Simulation summary

crystal & case & functional & remark & result \\
\hline
amorphous In-Ga-Zn oxide (In:Ga:Zn = 2:1:1) & Ga atom (neighbours O at 1.79, 1.85, 1.87 and 1.88 Å; nearest metal In at 2.99 Å), defect-free, quenched sample 7 & LAK ΔSCF on r²SCAN geometries & not checked against measurements; a learned potential made the glass & Ga 2p core-level shift (CLS) from the mean Ga binding energy in the pristine film -0.09 eV \\
SrTiO$_{3}$ perovskite (2 Ga_Ti + 1 O vacancy per 4 f.u.) & lowest arrangement found, stress-free, space group Amm2, pseudocubic axes a ≤ b ≤ c & DFT-PBEsol & the same calculation in PBEsol on the r2SCAN+rVV10 structure missed its lab check & ion-clamped dielectric constant in the a direction 4.77; optical dielectric constant along the b axis 5.04; high-frequency dielectric constant along c 4.60 \\
YF$_{3}$(010) facet & reaction Y* + 3 F* + CH4(g) → Y vacancy + YF2(CH3)(g) + HF(g) at a top Y atom (originally bonded to 8 F), 1.66 nm² cell & r²SCAN+rVV10 & this method missed its lab check on which materials etch & ΔE$_{rxn}$ per atom removed (overall reaction) 9.30 eV \\
HfO$_{2}$ (monoclinic, (010) orientation) between TiN(001) electrode layers & interstitial O (2.1 Å into the monoclinic HfO2(010) from the electrode's outer plane; nearest its centre are O at 0.0 Å, Hf at 2.0 Å and Ti at 2.1 Å) in a stack & PBEsol on r²SCAN geometries & atoms' shifts narrowly missed their lab check; one small model of the interface; the stack has a lower, rebuilt form; includes a wider rearrangement of the stack; atoms move off their sites & defect-induced initial-state N 1s CLS of a single atom at 2.8 Å from the centre of the defect 0.05 eV; defect-induced initial-state N 1s CLS of a single atom at 2.9 Å from the centre of the defect -0.40 eV; defect-induced initial-state N 1s CLS of a single atom at 3.0 Å from the centre of the defect 0.12 eV; defect-induced initial-state O 1s CLS of a single atom at 3.0 Å from the centre of the defect -0.64 eV; defect-induced initial-state N 1s CLS of a single atom at 3.1 Å from the centre of the defect -0.06 eV; defect-induced initial-state O 1s CLS of a single atom at 3.2 Å from the centre of the defect -0.57 eV \\